Compound  Symmetry  System  Method  Remark  ²⁷Al Fermi contact coupling A$_{iso}$ [MHz]  Axial part b of the aluminum-27 hyperfine interaction (A∥ = A$_{iso}$ + 2b) [MHz]
Al1 N1  -  (O$_{N}$ + Si$_{Al}$) complex, charge -1, spin 1/2, about Cs symmetry, nucleus: Al with 4 N at 1.88 to 1.90 Å, 3.26 Å from the atom with the most spin, mean of 2 alike  HSE06 hybrid DFT  the isotropic part lacks core polarization  24.1  1.69
α-Al$_{2}$O$_{3}$  #167  Ru$_{i}$, charge +3, spin 1/2, about C1 symmetry, nucleus: Al with 6 O at 1.85 to 1.99 Å, 3.37 Å from the atom with the most spin, the higher in isotropic coupling's size of 2 such  HSE06 hybrid DFT  the isotropic part lacks core polarization  8.85  1.31